Simulation summary

## amorphous InGaZnO4 (cooled at 270 K/ps), Zn atom (bonded to 4 O; to 5 O without the defect; 3.23 Å from the defect) at an O vacancy holding one H (charge +1; as H on metal; the missing O was bonded to 1 In, 1 Ga and 2 Zn; nearest metals Ga at 1.9 Å, Zn at 2.0 Å, In at 2.1 Å, Zn at 2.6 Å and Ga at 3.5 Å)
HSE06 on r2SCAN geometries results
remark: such values missed their lab check; a learned potential made the glass
nuclear quadrupole coupling constant C_Q of ⁶⁷Zn: 25.6 MHz